Calculated properties

Within PBEsol, aluminum as a solute on the (111) face of Ir (Fm-3m, no. 225) (Al substituting for a surface-layer Ir atom at the foot of the close-packed B-type step (triangular microfacet) on unreconstructed vicinal (332), terrace width 12.5 Å, one Al per 8.1 Å of step) (remark: converged only to about 0.04 eV) is found to have a work-function shift Δφ with respect to the clean surface of -0.07 eV.

An O atom (bonded to 1 Ga and 2 Zn at 1.81 to 1.93 Å) in gallium zinc oxide (amorphous, 1 Ga per 2 Zn) (pristine structure from quench run 6) was studied in HSE06 on r²SCAN geometries (remark: such values missed their lab check; a learned potential made the glass; the sign means little, as η is near 1), where its C_Q (e²qQ/h) of ¹⁷O equals 4.32 MHz.

Within r²SCAN, F_i migration in TaTiN2 (I41/amd, no. 141) (at the highest saddle for diffusion in three dimensions, F next to 1 Ti and 1 Ta and 2 N, host N displaced off the lattice sites) (remark: the real crystal is probably full of vacancies, unlike this ideal one) is found to have a d_min(F-Ti) of 1.85 Å, a d_min(F-Ta) of 1.98 Å, a d_min(F-N) of 2.02 Å, a distance from F to the nearest ideal N lattice site (vacant) of 1.28 Å and a jump length of F of 2.19 Å.

initially bare ZrN(100) with 9.5 × 10¹⁴ N cm⁻² replaced by O (surface area of 0.84 nm² per cell) was studied in r²SCAN+rVV10, where its average Bader charge, before surface modification, on surface Zr atoms that receive 3 added O equals 1.99 e, its mean atoms-in-molecules (AIM) Bader charge after the modification for surface Zr having 3 added O in its coordination shell equals 1.51 e, its ⟨d(Zr–N)⟩ of the intact back bonds before modification for surface Zr bonded to 3 of the added O atoms equals 2.166 Å and its mean d(Zr–N) of intact back bonds, post-modification, surface Zr with 3 added O equals 2.298 Å.

Within HSE06 ΔSCF on r²SCAN+rVV10 geometries, a surface N atom (bonded to 2 H and 2 Si; donating 2 H bonds to O; 1.3 Å below the adsorbate-free surface's top heavy atom) beside intact adsorbed Si2Cl6 on β-Si3N4(0001) with 6.0 OH and 6.0 NH per nm² (coverage 0.67 per nm²) (remark: its lab check passed, but had no case like this; the surface is metastable, as it has a lower form; partly dissociated, with a bond stretched by over 18%; a bond of the surface opens) is found to have a BE(N 1s) relative to E_vac of the surface prior to adsorption (single-line experimental calibration) of 405.95 eV and a XPS chemical shift of N 1s from the substrate component of 3.04 eV.

Within ωB97M-V//ωB97X-D3(BJ), the gas-phase abstraction NbI5 + SiCl3 → NbI4 + SiCl3I (remark: this method missed its lab check on transition metals' reaction enthalpies) is found to have a molar reaction enthalpy Δ_rH at T = 298 K of -209.2 kJ/mol, a Gibbs free energy of the products relative to the reactants at 100 °C and 1 bar of -206.9 kJ/mol, a Gibbs free energy of the products relative to the reactants at 200 °C and 1 bar of -206.4 kJ/mol, a Gibbs free energy of the products relative to the reactants at 300 °C and 1 bar of -205.8 kJ/mol and a Gibbs free energy of the products relative to the reactants at 400 °C and 1 bar of -205.2 kJ/mol.

Within optB88-vdW//rev-vdW-DF2, the reaction Ti(N(CH3)2)2Cl2* + SiH3* → Ti(N(CH3)2)2Cl* + SiH3Cl* on Si/Ti-terminated Ti5Si3(0001) (remark: the same calculation in rev-vdW-DF2 missed its lab check; the program warned about an electronic state; the barrier may be too low, as DFT didn't follow the whole path; the barrier may be far too high, as the path may not begin at the reactant's lowest pose) is found to have an E_TS − E_IS, with the reactants adsorbed separately as the initial state of 0.97 eV.

Within PBEsol with a finer k-mesh on r²SCAN+rVV10 geometries, a zero-bias junction of w-Al0.67Sc0.33N(0001) with Ti-terminated TiN(111) on both sides (8 cation planes thick, ordered alloy with zigzag chains of the rarer cation, rock-salt TiN strained to fit the film, single domain, with Al in place of the metal of the electrode's first plane at its top interface, polarized toward the top interface) (remark: the same calculation in HSE06 missed its lab check; the electrode is strained by up to 5.6%) is found to have an electron barrier height for polarization directed away from the interface of 0.49 eV, a conduction-band offset from the electrode Fermi level (P toward the interface) of 1.33 eV, a p-type SBH (polarization away from the interface) of 2.40 eV and an E_F − E_V at the interface that the polarisation points towards of 1.56 eV.